Simulation summary

Formula, Functional, Remark, Enthalpy change of the reaction at 298 K [kJ mol⁻¹], Gibbs free energy of reaction at 298 K and 1 bar [kJ mol⁻¹], Gibbs free energy of reaction at 500 K and 1 bar [kJ mol⁻¹], Gibbs free energy of reaction at 700 K and 1 bar [kJ mol⁻¹]
gas-phase reaction GaH2(iPr) → GaH3 + propene, ωB97M-V//PBE0-D3(BJ), not checked against measurements, 91.6, 50, 21, -7